DFT results

Calculations on an O atom (neighbours Ga at 1.84 Å (which has 5 O), Ga at 1.85 Å (4 O), In at 2.15 Å (6 O)) in amorphous In-Ga-O with In:Ga = 1:2 (pristine, quenched model 7, 1 eV broadening, energies calibrated against the measured ZnO peak) with r²SCAN with a full core hole (remark: such values missed their lab check; a learned potential made the glass) yield an O K-edge absorption onset at a cross section of 0.25 Mb of 532.65 eV, a centroid energy of the O K-edge absorption spectrum between 528 and 548 eV of 538.69 eV, an energy of the 1st of 3 peaks in the oxygen K-edge X-ray absorption spectrum of 534.3 eV, an O K-edge absorption peak energy (2nd of 3 peaks) of 537.7 eV and an O K-edge XANES peak position (peak 3 of 3) of 541.5 eV.